Q: What does rev-vdW-DF2 give for the reaction Pt(CH$_2$CHCH$_2$)$_2$* → Pt(CH$_2$CHCH$_2$)* + CH$_2$CHCH$_2$* on Si-terminated PtSi(011) (axes b < a < c)?
A: The Pt-C separation at the saddle point for the dissociating bond is 3.05 Å, the absolute value of the transition-state imaginary frequency, frozen slab is 87 cm⁻¹, the net atomic Bader charges summed over the adsorbate in the transition state is -1.53 e and the zero-point energy correction to the forward activation energy is -0.04 eV.